{"formula": "Al2PbSnO6", "sg": "Pmm2", "xc": "PBEsol", "formation energy from the elements [eV/atom]": -1.62}